Computed values

We ran ωB97X-D3(BJ) on gaseous HfCl3(dmp)⁺ (doublet, cation of: trichloro(3-dimethylaminopropyl)hafnium) and found that its minimum Hf–Cl distance between central atom and ligand is 2.302 angstrom, its longest Hf–Cl distance from the central atom to a ligand is 2.309 angstrom, its distance from the hafnium centre to a ligand carbon atom is 2.770 angstrom, its d(Hf–N) is 2.261 angstrom, its smallest C–Hf–Cl bond angle is 78 degrees and its max. bond angle C-Hf-Cl is 165 degrees.